Simulation summary

compound; system; method; net Bader charge on Ge in the ground state [e]; Ge Bader charge variation ΔQ with respect to the perfect lattice [e]
germanium (Ge); nitrogen–vacancy pair, at the measured lattice, charge -3, atom: Ge with 5 Ge at 2.49 to 3.21 Å, 2.0 Å from the defect; DFT-r2SCAN; 0.07; 0.07